| Formula | Space group | System | Functional | Remark | Result | experimental value |
|---|---|---|---|---|---|---|
| titanium disulphide (TiS2) | P4_2/nmc, tetragonal | under 4 GPa | DFT (LDA) | - | total density of states (TDOS) at EF 0.049 states/eV per atom | - |
| hexagonal close-packed elemental ruthenium | - | - | DFT-PBE | doubtful | total density of states (TDOS) at EF 0.821 states/eV per atom | - |
| CSi3 | P-4m2, tetragonal | under 3 GPa | DFT-PBE | - | total density of states (TDOS) at EF 0.125 states/eV per atom | - |
| cubic tantalum(IV) carbide | - | uniaxial [111] strain of -1.5% | DFT (LDA) | - | total density of states (TDOS) at EF 0.320 states/eV per atom; mean magnitude of the group velocity on the Fermi surface 9.456 10⁵ m/s | - |
| CsCl-type MnV | - | under biaxial strain of -2% in the (001) plane | DFT-PBEsol | - | total density of states (TDOS) at EF 0.310 states/eV per atom; mean magnitude of the group velocity on the Fermi surface 5.756 10⁵ m/s; strain-induced change in total energy 18.31 meV atom⁻¹; direction-averaged in-plane stress σip (positive for tension) -12.83 GPa | - |
| ZrNbN2 | I41/amd | +2% biaxial strain in the (001) plane | WC | - | total density of states (TDOS) at EF 0.464 states/eV per atom | - |
| ordered Hf0.5Ti0.5N | P-3m1, trigonal | constrained to the HfMoN2 lattice | PW91 | - | total density of states (TDOS) at EF 0.562 states/eV per atom; mean magnitude of the group velocity on the Fermi surface 4.044 10⁵ m/s | - |
| PtMn3 | P6_3/mmc, hexagonal | - | DFT-r2SCAN | - | total density of states (TDOS) at EF 0.435 states/eV per atom | - |
| PtPdGeSi | Pmn21 | on the lattice of PtNiGeSi | DFT-PBEsol | - | total density of states (TDOS) at EF 0.236 states/eV per atom | - |
| Mo4Nb2WNi | P4/mmm, tetragonal | under biaxial strain of +0.5% in the (001) plane | DFT-PBE | - | total density of states (TDOS) at EF 1.256 states/eV per atom; direction-averaged in-plane stress σip (positive for tension) 1.777 GPa | - |
| Co2LaAs2 | I4/mmm, tetragonal | - | DFT (LDA) | - | total density of states (TDOS) at EF 0.593 states/eV per atom; spin polarization ratio near the Fermi energy -4.15 %; maximum local spin moment 0.723 μB | - |
| fcc copper | - | - | DFT (LDA) | - | total density of states (TDOS) at EF 0.288 states/eV per atom; mean magnitude of the group velocity on the Fermi surface 11.21 10⁵ m/s; modulus of rigidity (Hill average) 63.84 GPa; Young's modulus (Voigt–Reuss–Hill average) 172.2 GPa; second-order elastic constant C11 233.0 GPa; second-order elastic constant C12 167.7 GPa | shear modulus 45.5 GPa (polycrystal, 291 K, worked, oscillation method), Young's modulus 117 GPa (fcc), C11 168 GPa (single crystal, 300 K), C12 121.4 GPa (cubic, single crystal, 298 K) |